Computed values

Task: estimate the r²SCAN result for NaRa2O6Br (space group Fm-3m) (-1.5% biaxial strain in the (001) plane).
Answer: lowest optical phonon at the zone centre (negative if imaginary) 93.08 cm⁻¹

Task: estimate the SevenNet-l3i5 (machine-learned potential) result for AgAl4 (space group R-3m).
Answer: lowest optical phonon at the zone centre (negative if imaginary) 50.72 cm⁻¹

Task: estimate the MACE-MPA-0 (machine-learned potential) result for hexagonal ordered RbGaSi₀.₅Ge₀.₅ (space group #187) (+3% biaxial strain in the (0001) plane).
Answer: lowest optical phonon at the zone centre (negative if imaginary) 41.96 cm⁻¹

Q: What does PBEsol give for trigonal ordered Cd₀.₆₂₅Hg₀.₁₂₅Zn₀.₂₅S (space group #156)?
A: The lowest optical phonon at the zone centre (negative if imaginary) is 19.25 cm⁻¹.

Task: estimate the PBEsol result for GaAlPAs (space group R3m).
Answer: lowest optical phonon at the zone centre (negative if imaginary) 71.58 cm⁻¹, mean lattice thermal conductivity at 300 K 40.95 W/(m K), lattice thermal conductivity across the c axis at 300 K 42.49 W/(m K), lattice thermal conductivity along the c axis at 300 K 37.88 W/(m K) and mean lattice thermal conductivity at 300 K with a single isotope of each element 41.89 W/(m K)

Task: estimate the PET-OMat-S (machine-learned potential) result for trigonal ordered Cd₀.₅Hg₀.₅S₀.₅Se₀.₅ (space group #156).
Answer: lowest optical phonon at the zone centre (negative if imaginary) 18.42 cm⁻¹

Q: What does HSE06 give for rhombohedral Y₂Ge (space group #166)?
A: The lowest optical phonon at the zone centre (negative if imaginary) is 130.9 cm⁻¹.

Task: estimate the PBEsol result for hexagonal SrPt₂Zn₃ (space group #191) (+1.12% shear strain between [11-20] and [1-100]).
Answer: lowest optical phonon at the zone centre (negative if imaginary) 85.02 cm⁻¹